First-principles data

| compound | system | method | remark | result |
|---|---|---|---|---|
| amorphous InGaZnO4 of low density (4.75 g/cm³) | O atom (bonded to 2 In and 2 Zn; to 1 In and 3 Zn without the defect; 3.02 Å from the defect) at interstitial H (charge -1; as H on metal; nearest metals Zn at 1.6 Å, Zn at 1.7 Å, Ga at 3.7 Å, In at 3.8 Å and Zn at 3.9 Å) | LAK on r2SCAN geometries | such values missed their lab check; a learned potential made the glass; usually not the lowest form at this charge; includes a lasting rearrangement of the glass | quadrupole coupling C_Q of ¹⁷O 2.04 MHz |
| amorphous 4:1:1 indium-gallium-zinc oxide | O atom (bonded to 3 In and 1 Ga; to 2 In and 1 Ga without the defect; 3.67 Å from the defect) at an O vacancy (charge +2; the missing O was bonded to 2 In and 1 Ga; nearest metals In at 2.1 Å, In at 2.2 Å, Ga at 2.2 Å, In at 3.2 Å and In at 3.9 Å) | r²SCAN | such values missed their lab check; a learned potential made the glass | quadrupole coupling C_Q of ¹⁷O -2.74 MHz; field-gradient asymmetry η 0.86 |
| amorphous 1:3:2 indium-gallium-zinc oxide | O atom (bonded to 2 Ga and 1 Zn; to 1 In, 2 Ga and 1 Zn without the defect; 1.71 Å from the defect) at an O vacancy holding two H (charge +2; as one H on metal and a hydroxyl; the missing O was bonded to 1 Ga and 3 Zn; nearest metals Ga at 1.7 Å, Zn at 2.1 Å, Zn at 2.2 Å, Zn at 2.7 Å and Ga at 3.0 Å) | LAK on r2SCAN geometries | such values missed their lab check; a learned potential made the glass; includes a lasting rearrangement of the glass | quadrupole coupling C_Q of ¹⁷O 3.05 MHz |
| amorphous In-Zn-O with In:Zn = 1:3 | O atom (bonded to 1 In and 3 Zn; 3.22 Å from the defect) at an O vacancy (charge 0; the missing O was bonded to 3 In and 1 Zn; nearest metals In at 2.0 Å, In at 2.0 Å, In at 2.7 Å, Zn at 2.7 Å and Zn at 2.9 Å) | LAK on r2SCAN geometries | such values missed their lab check; a learned potential made the glass; it may ionize in a larger cell | quadrupole coupling C_Q of ¹⁷O 4.19 MHz |